Calculated properties

Tl2SmTbS4 (P2/m) | hybrid DFT (HSE06) (remark: 4f levels left out) | calculated min. direct gap 2.28 eV | calculated Eg (with SOC) 2.10 eV | calculated smallest direct gap including spin–orbit coupling (SOC) 2.26 eV
Cs3YU2Te6 (C2/m) | hybrid DFT (HSE06) | calculated min. direct gap 1.24 eV
AgCoIO6 (C2) | hybrid DFT (HSE06) | calculated min. direct gap 1.43 eV | calculated Eg (with SOC) 1.39 eV
Ra2MgAs2 (Ibam) | hybrid DFT (HSE06) | calculated min. direct gap 1.31 eV | calculated Eg (with SOC) 1.32 eV | calculated smallest direct gap including spin–orbit coupling (SOC) 1.32 eV
MgCd4O5 (I4/mmm) | hybrid DFT (HSE06) | calculated min. direct gap 2.25 eV | calculated Eg (with SOC) 1.17 eV
CmH2Cl (P-3m1) | hybrid DFT (HSE06) | calculated min. direct gap 3.03 eV | calculated Eg (with SOC) 2.55 eV
layered hexagonal MgMoN2 | GW (G0W0 from r2SCAN) | calculated min. direct gap 2.24 eV | Z factor at the valence band edge 0.76 | quasiparticle residue at the bottom of the conduction band 0.76 | calculated Eg (with SOC) 1.29 eV | calculated smallest direct gap including spin–orbit coupling (SOC) 2.18 eV
CoNb3(PO4)6 (P1) | hybrid DFT (HSE06) | calculated min. direct gap 3.31 eV